Calculated properties

crystal	system	functional	remark	Bader electron transfer from the defect to the electrode	Bader charge of the Ti atom [e]
Ti on Ta's site in a stack of amorphous Ta2O5 between TiN(001) electrodes with 5.2 more O per nm²	2.6 Å from the electrode's outer plane at interface 1, at a site bonded to 1 N + 6 O, 8.6×10¹³ per cm²	DFT-PBEsol	one site in one model	-0.32	2.21